{"formula": "NiCl2(10-14) with one added NiCl2 unit", "case": "reaction Ni(en)* + 2 Cl* → NiCl2(en)(g) (en = ethylenediamine) at the added Ni atom (originally bonded to 4 Cl), 1.44 nm² cell", "xc": "HSE06-D3(BJ)//r2SCAN+rVV10", "remark": "not checked against measurements", "desorption energy of the etch product [eV]": 1.97}
{"formula": "NiF₂(110) slab", "case": "reaction Ni(NMe2)* + F* → Ni vacancy + NiF(NMe2)(g) at a top Ni atom (originally bonded to 5 F), simulation cell with a 1.20 nm² cross-section parallel to the surface", "xc": "rev-vdW-DF2//r2SCAN+rVV10", "remark": "not checked against measurements", "desorption energy of the etch product [eV]": 3.19}
{"formula": "CdF₂(111) slab", "case": "reaction Cd(HCOO)2* → Cd vacancy + Cd(HCOO)2(g) at a top Cd atom (originally bonded to 7 F), simulation cell with a 1.50 nm² cross-section parallel to the surface", "xc": "rev-vdW-DF2//r2SCAN+rVV10", "remark": "not checked against measurements; a state may be metastable", "desorption energy of the etch product [eV]": 3.48}
{"formula": "β-ZrF₄(100) slab with one ZrF₄ unit added", "case": "reaction Zr(NH2)4* → Zr(NH2)4(g) at the added Zr atom (originally bonded to 6 F), simulation cell with a 1.54 nm² cross-section parallel to the surface", "xc": "ωB97M-V//r2SCAN+rVV10", "remark": "not checked against measurements; a state may be metastable", "desorption energy of the etch product [eV]": 3.91}
{"formula": "F-terminated bixbyite Y₂O₃(111) (3.1 F nm⁻²)", "case": "reaction Y(NMe2)3* → Y vacancy + Y(NMe2)3(g) at a top Y atom (originally bonded to 3 O and 3 F), simulation cell with a 1.94 nm² cross-section parallel to the surface", "xc": "r2SCAN+rVV10", "remark": "not checked against measurements; a state may be metastable", "desorption energy of the etch product [eV]": 6.63}
{"formula": "ScF₃ (100) facet at its site of sixfold coordination", "case": "reaction Sc(NH3)2* + 3 F* → Sc vacancy + ScF3(NH3)2(g) at a top Sc atom (originally bonded to 6 F), simulation cell with a 1.62 nm² cross-section parallel to the surface", "xc": "RPBE//r2SCAN+rVV10", "remark": "not checked against measurements; a state may be metastable; includes a rearrangement of the surface; the vacancy's form may be peculiar to r2SCAN+rVV10", "desorption energy of the etch product [eV]": 2.46}
{"formula": "SrF2(111)", "case": "reaction Sr(NMe2)* + F* → Sr vacancy + SrF(NMe2)(g) at a top Sr atom (originally bonded to 7 F), 1.29 nm² cell", "xc": "HSE06-D3(BJ)//r2SCAN+rVV10", "remark": "not checked against measurements", "desorption energy of the etch product [eV]": 6.19}
{"formula": "α-AlF₃(011̄2), 5c site", "case": "reaction Al(OH)3* → Al vacancy + Al(OH)3(g) at a top Al atom (originally bonded to 5 F), simulation cell with a 1.92 nm² cross-section parallel to the surface", "xc": "ωB97M-V//r2SCAN+rVV10", "remark": "not checked against measurements", "desorption energy of the etch product [eV]": 6.19}
{"formula": "fluorinated (110) surface of rutile SnO₂ bearing 9.3 F atoms per nm²", "case": "reaction Sn(py)* + 4 F* → Sn vacancy + SnF4(py)(g) (py = pyridine) at a top Sn atom (originally bonded to 5 O and 1 F), simulation cell with a 1.29 nm² cross-section parallel to the surface", "xc": "ωB97M-V//r2SCAN+rVV10", "remark": "not checked against measurements; a state may be metastable; sensitive to the slab's thickness", "desorption energy of the etch product [eV]": 4.23}
{"formula": "MgF₂(110) slab", "case": "reaction Mg(NH2)* + F* → Mg vacancy + MgF(NH2)(g) at a top Mg atom (originally bonded to 5 F), simulation cell with a 1.58 nm² cross-section parallel to the surface", "xc": "r2SCAN+rVV10", "remark": "not checked against measurements; a state may be metastable", "desorption energy of the etch product [eV]": 5.69}
{"formula": "YF3(010) with one added YF3 unit", "case": "reaction Y(hfac)2* + F* → YF(hfac)2(g) at the added Y atom (originally bonded to 6 F), 1.66 nm² cell", "xc": "rev-vdW-DF2//r2SCAN+rVV10", "remark": "not checked against measurements", "desorption energy of the etch product [eV]": 2.17}
{"formula": "fluorinated bixbyite In2O3(111), with 3.4 F per nm²", "case": "reaction In(en)* + 3 F* → In vacancy + InF3(en)(g) (en = ethylenediamine) at a top In atom (originally bonded to 3 O and 3 F), 1.78 nm² cell", "xc": "rev-vdW-DF2//r2SCAN+rVV10", "remark": "not checked against measurements", "desorption energy of the etch product [eV]": 4.86}
{"formula": "adsorbate-free hexagonal La₂O₃(0001) surface", "case": "reaction La(acnac)3* + 3 H* (on O) → La vacancy holding 3 H + La(acnac)3(g) (acnac = 4-iminopent-2-en-2-olate) at a top La atom (originally bonded to 6 O), simulation cell with a 1.20 nm² cross-section parallel to the surface", "xc": "RPBE//r2SCAN+rVV10", "remark": "not checked against measurements; a state may be metastable; crowded by its periodic images", "desorption energy of the etch product [eV]": -1.39}
{"formula": "GaF3(01-12) at its fivefold site", "case": "reaction GaH3* → Ga vacancy + GaH3(g) at a top Ga atom (originally bonded to 5 F), 2.01 nm² cell", "xc": "rev-vdW-DF2//r2SCAN+rVV10", "remark": "not checked against measurements; a state may be metastable", "desorption energy of the etch product [eV]": 2.15}
{"formula": "CuCl(110) slab", "case": "reaction Cu(tfac)* → Cu vacancy + Cu(tfac)(g) (tfac = trifluoroacetylacetonate) at a top Cu atom (originally bonded to 3 Cl), simulation cell with a 1.60 nm² cross-section parallel to the surface", "xc": "r2SCAN+rVV10", "remark": "not checked against measurements; the whole slab distorted, so it may not be the real surface", "desorption energy of the etch product [eV]": 2.51}
{"formula": "MnCl₂(101̄4) slab", "case": "reaction Mn(HCOO)* + Cl* → Mn vacancy + MnCl(HCOO)(g) at a top Mn atom (originally bonded to 5 Cl), simulation cell with a 1.58 nm² cross-section parallel to the surface", "xc": "HSE06-D3(BJ)//r2SCAN+rVV10", "remark": "not checked against measurements", "desorption energy of the etch product [eV]": 3.00}
{"formula": "ZnF₂(110) slab", "case": "reaction Zn(NMe3)* + 2 F* → Zn vacancy + ZnF2(NMe3)(g) at a top Zn atom (originally bonded to 5 F), simulation cell with a 1.65 nm² cross-section parallel to the surface", "xc": "HSE06-D3(BJ)//r2SCAN+rVV10", "remark": "not checked against measurements", "desorption energy of the etch product [eV]": 4.08}
{"formula": "LaCl₃(101̄0) slab", "case": "reaction La(OCH3)2* + Cl* → La vacancy + LaCl(OCH3)2(g) at a top La atom (originally bonded to 8 Cl), simulation cell with a 1.96 nm² cross-section parallel to the surface", "xc": "HSE06-D3(BJ)//r2SCAN+rVV10", "remark": "not checked against measurements", "desorption energy of the etch product [eV]": 4.99}
{"formula": "SnF₄(001) slab", "case": "reaction Sn(SCH3)* + 3 F* → Sn vacancy + SnF3(SCH3)(g) at a top Sn atom (originally bonded to 6 F), simulation cell with a 1.65 nm² cross-section parallel to the surface", "xc": "rev-vdW-DF2//r2SCAN+rVV10", "remark": "not checked against measurements", "desorption energy of the etch product [eV]": 3.42}
{"formula": "amorphous HfOF₂ (a-HfOF₂)", "case": "reaction Hf(NMe2)2* + 2 F* → Hf vacancy + HfF2(NMe2)2(g) at a top Hf atom (originally bonded to 6 F), simulation cell with a 1.39 nm² cross-section parallel to the surface", "xc": "RPBE//r2SCAN+rVV10", "remark": "not checked against measurements; one site of one small amorphous model", "desorption energy of the etch product [eV]": -0.29}
{"formula": "amorphous HfF₄ (a-HfF₄)", "case": "reaction HfH4* → Hf vacancy + HfH4(g) at a top Hf atom (originally bonded to 6 F), simulation cell with a 1.39 nm² cross-section parallel to the surface", "xc": "HSE06-D3(BJ)//r2SCAN+rVV10", "remark": "not checked against measurements; includes a rearrangement of the surface; one site of one small amorphous model", "desorption energy of the etch product [eV]": 4.22}
{"formula": "bare bixbyite Sc2O3(111)", "case": "reaction Sc(OCH3)3* + 3 H* (on O) → Sc vacancy holding 3 H + Sc(OCH3)3(g) at a top Sc atom (originally bonded to 5 O), 1.67 nm² cell", "xc": "r2SCAN+rVV10", "remark": "not checked against measurements", "desorption energy of the etch product [eV]": 6.01}
{"formula": "fluorine-passivated α-Al₂O₃(0001) with 10.2 fluorine atoms per nm²", "case": "reaction Al(SCH3)3* → Al vacancy + Al(SCH3)3(g) at a top Al atom (originally bonded to 3 F and 3 O), rebuilt surface, 1.37 nm² simulation cell", "xc": "rev-vdW-DF2//r2SCAN+rVV10", "remark": "not checked against measurements; a state may be metastable; the surface has many rebuilt forms, and lower ones may exist", "desorption energy of the etch product [eV]": 5.18}
{"formula": "CaF2(111)", "case": "reaction CaBr2* → Ca vacancy + CaBr2(g) at a top Ca atom (originally bonded to 7 F), 1.52 nm² cell", "xc": "ωB97M-V//r2SCAN+rVV10", "remark": "not checked against measurements; a state may be metastable", "desorption energy of the etch product [eV]": 6.34}
{"formula": "CoCl₂(101̄4) carrying one additional CoCl₂ formula unit", "case": "reaction Co(PEt3)* + 2 Cl* → CoCl2(PEt3)(g) at the added Co atom (originally bonded to 4 Cl), simulation cell with a 1.49 nm² cross-section parallel to the surface", "xc": "ωB97M-V//r2SCAN+rVV10", "remark": "not checked against measurements; another spin state is close in energy", "desorption energy of the etch product [eV]": 2.22}
{"formula": "m-HfO₂(1̄11) fluorinated to 18.3 F per nm²", "case": "reaction Hf(OH)* + 3 F* → Hf vacancy + HfF3(OH)(g) at a top Hf atom (originally bonded to 6 F; already out on the surface, 6.3 Å from its lattice site), rebuilt surface, 1.31 nm² simulation cell", "xc": "RPBE//r2SCAN+rVV10", "remark": "not checked against measurements; the surface has many rebuilt forms, and lower ones may exist; the surface is metastable, as it has a lower form", "desorption energy of the etch product [eV]": 0.00}
{"formula": "CoF₂(110) slab", "case": "reaction Co(hfac)2* → Co vacancy + Co(hfac)2(g) at a top Co atom (originally bonded to 5 F), simulation cell with a 1.25 nm² cross-section parallel to the surface", "xc": "HSE06-D3(BJ)//r2SCAN+rVV10", "remark": "not checked against measurements; another spin state is close in energy", "desorption energy of the etch product [eV]": 2.40}
{"formula": "CuCl₂(001) slab", "case": "reaction Cu(Me2amd)* + Cl* → Cu vacancy + CuCl(Me2amd)(g) (Me2amd = N,N'-dimethylacetamidinate) at a top Cu atom (originally bonded to 4 Cl), simulation cell with a 1.67 nm² cross-section parallel to the surface", "xc": "r2SCAN+rVV10", "remark": "not checked against measurements; a ligand is more a radical than an anion; a lower magnetic state may exist", "desorption energy of the etch product [eV]": 2.22}
{"formula": "clean CaO(100) surface", "case": "reaction Ca(tfac)2* + 2 H* (on O) → Ca vacancy holding 2 H + Ca(tfac)2(g) (tfac = trifluoroacetylacetonate) at a top Ca atom (originally bonded to 5 O), simulation cell with a 1.37 nm² cross-section parallel to the surface", "xc": "r2SCAN+rVV10", "remark": "not checked against measurements", "desorption energy of the etch product [eV]": 4.43}
{"formula": "chlorinated monoclinic HfO2(-111), with 9.2 Cl per nm²", "case": "reaction Hf(acnac)3* + Cl* → Hf vacancy + HfCl(acnac)3(g) (acnac = 4-iminopent-2-en-2-olate) at a top Hf atom (originally bonded to 4 O and 3 Cl), 1.31 nm² cell", "xc": "HSE06-D3(BJ)//r2SCAN+rVV10", "remark": "not checked against measurements; includes the strain of a crowded layer; may include a rearrangement of the surface", "desorption energy of the etch product [eV]": 2.66}
{"formula": "α-PdCl2(110)", "case": "reaction Pd(acac)2* → Pd vacancy + Pd(acac)2(g) at a top Pd atom (originally bonded to 4 Cl), 1.55 nm² cell", "xc": "HSE06-D3(BJ)//r2SCAN+rVV10", "remark": "not checked against measurements; a state may be metastable", "desorption energy of the etch product [eV]": 2.72}